[r2SCAN meta-GGA] clean (100) surface of Si0.5Ge0.5 with a p(2×2) arrangement of buckled dimers, recoil ejection of Ge from the surface, kick 50° from the outward normal at a random open azimuth to the Ge atom, which has 2 Ge-Ge and 1 Ge-Si bonds to the surface and is outermost, 1.22 nm² cell at 0 K (remark: Bader's method divides the host's own bonds unreliably): Bader effective charge of the struck germanium atom before momentum transfer = 0.06 e, mean partial charge from Bader analysis on the germanium attached to it before momentum transfer = -0.21 e, mean partial charge from Bader analysis on the silicon attached to it before momentum transfer = 0.03 e